crystal & symmetry & case & method & remark & result \\
\hline
Zr3Mn3Ge2Si & P-62m & (10-10) surface, 17.0 Å film & HSE06 hybrid DFT & doubtful & workfunction 3.51 eV \\
LiAg$_{3}$Cl$_{4}$ & I$\bar{4}$2m & - & PET-OMAD-S (machine-learned potential) & - & B$_{0}$ 33 GPa \\
RuPdP & F-43m & (110) surface, 5.9 Å film & DFT (PBEsol) & - & DOS within ~0.2 eV of E$_{F}$ 0.855 states/eV per atom \\
Au$_{5}$Cu$_{4}$Al & P4/mmm & V$_{\mathrm{Cu}}^{0}$ (next to 8 Au and 6 Cu), 40-site supercell & r2SCAN meta-GGA & - & mean outward displacement of first-shell atoms from the defect site -0.035 Å; largest host-atom relaxation distance 0.137 Å \\
LaCuHf$_{2}$N$_{4}$ & Cmcm & - & HSE06 hybrid DFT & - & average volume per atom 12.6 A^3/atom \\
ordered Mg$_{0.375}$Cd$_{0.625}$Te & Pm & V$_{\mathrm{Mg}}^{0}$ (site 3 of 3), 32-atom supercell, elemental reference states & DFT (PBEsol) & doubtful & energy of formation 3.68 eV \\
MgPb$_{2}$Sn$_{2}$S$_{5}$ & R3m & - & r2SCAN meta-GGA & - & formation energy from the elements -0.73 eV/atom \\
AcFePb2O6 & R3 & Bi substituting for Pb (site 2 of 2), 1 in 6 & r2SCAN meta-GGA & doubtful: the moment doesn't fit the electron count, so bands are partly filled on this k-mesh & net spin magnetisation per cell 14.11 Bohr magnetons; maximum local spin moment 3.998 Bohr magnetons \\